{"compound": "gaseous VCl3(OtBu)", "system": "name: (tert-butoxo)trichlorovanadium", "method": "ωB97X-D3(BJ)", "maximum Hirshfeld atomic spin population for Cl": 0.04, "spin population on t-BuO (Hirshfeld)": -0.01}
{"compound": "gaseous TaCl4(NiPr2)⁺", "system": "doublet, cation of: tetrachloro(diisopropylamido)tantalum", "method": "ωB97X-D3(BJ)", "remark": "the ion is at best metastable", "maximum Hirshfeld atomic spin population for Cl": 0.06, "stockholder spin population of the NiPr2 ligand": 0.90}